Simulation summary

α-cristobalite SiO2(101) surface with 4.9 single silanol groups per nm², band of the antisymmetric Hf-N stretch of N bonded to two C and Hf (mixed with the rock of CH3 bonded to N; symmetric N-C stretch of CH3 bonded to N; one mode per cell) at the reacting site after the step La-O-H* + Hf(NMe2)4 → La-O-Hf(NMe2)3* + HNMe2 (earlier: LaCp3 binds at O-H and loses Cp as CpH, then H2O replaces the grafted group's Cp with OH, releasing CpH (twice)), 1.6 nm² surface cell by rev-vdW-DF2 (remark: not checked against measurements; other bonds also changed, which the equation doesn't show; the product may have lower forms) -> out-of-plane IR intensity per cell 0.0 km/mol